Calculated properties

Task: estimate the Stillinger-Weber (force field) result for ZnHg₂Te₃ (space group I4̄m2, No. 119).
Answer: single-crystal elastic constant C44 17.68 GPa, Poisson's ratio from the Hill-averaged bulk and shear moduli 0.344, vL (polycrystal) 3.006 km s⁻¹, polycrystalline transverse sound velocity 1.464 km s⁻¹ and Debye temperature ΘD from the average sound velocity 154.6 K

Task: estimate the HSE06 result for Nb₂Sr₃O₈ (space group R3̄m, No. 166).
Answer: median photon energy of the optical transitions 10.42 eV

Task: estimate the SCAN+rVV10 result for BiCa₂F (space group P4/nmm, No. 129).
Answer: CBM effective mass 0.90 mₑ

Q: What does r2SCAN give for CuThPO(100) (space group P4/nmm, No. 129) (7.7 Å thick)?
A: The surface energy γ is 1.49 J/m2.

Q: What does PBEsol give for SnNi₄Pd₄Ge₃ (space group Fmm2, No. 42)?
A: The vL (polycrystal) is 4.832 km s⁻¹, the polycrystalline transverse sound velocity is 2.063 km s⁻¹ and the Debye temperature ΘD from the average sound velocity is 288.8 K.

Q: What does MS0 give for a neutral Cu vacancy in Ti4CuAl (space group P4/mmm) (24-atom cell) (remark: doubtful: the average over energy may be far from the value at the Fermi level itself, and can even change the other way)?
A: The near-Fermi-level density of states (DOS, window half-width ≈ 0.4 eV) is 0.889 states/eV per atom.

Task: estimate the r2SCAN+rVV10 result for a neutral Ni antisite on the Pd site (Ni(Pd)) (next to 2 Co, 4 Fe, 4 Ni and 2 Pd) in Ni₆Pd₂CoFe₃ (space group Pm, No. 6) (24 atoms per supercell).
Answer: near-Fermi-level density of states (DOS, window half-width ≈ 0.4 eV) 0.563 states/eV per atom, spin polarization P close to the Fermi level -49.74 %, net spin magnetic moment per cell 33.05 Bohr magnetons and largest on-site spin moment 3.300 Bohr magnetons

Task: estimate the r2SCAN+SOC result for the neutral Sb vacancy (V(Sb)) (next to 2 B) in InB₄Sb₅ (space group Cm, No. 8) (pure-element reservoirs, 30-atom supercell) (remark: doubtful: it includes the strain energy of another functional's geometry).
Answer: energy of formation 0.77 eV

Task: estimate the r2SCAN result for a P substitutional on O (P(O)) (2-fold site) in hexagonal lithium potassium sulfate (substitution level 1/24).
Answer: cell length a 5.186 angstrom, lattice constant c 8.997 angstrom, ⟨dNN⟩ at the dopant site 2.057 angstrom and volume change per atom 6.398 %

Task: estimate the HSE06 result for germanium dioxide(010) (space group Pna2₁, No. 33) (14.3 Å thick).
Answer: ionization potential 9.15 eV

Q: What does SOGGA give for GaPd₂LaMg (space group I4̄m2, No. 119)?
A: The near-Fermi-level density of states (DOS, window half-width ≈ 0.4 eV) is 0.590 states/eV per atom.

Q: What does HSE06 give for a B substitutional on Si (B(Si)) (site 1 of 2) in yttrium disilicate (space group P2₁/m, No. 11) (substitution level 1/8)?
A: The cell length a is 5.059 angstrom, the b-axis lattice constant is 7.977 angstrom, the lattice constant c is 7.318 angstrom, the ⟨d⟩ from the doped site to its 4 NNs is 1.470 angstrom and the volume change per atom is -1.101 %.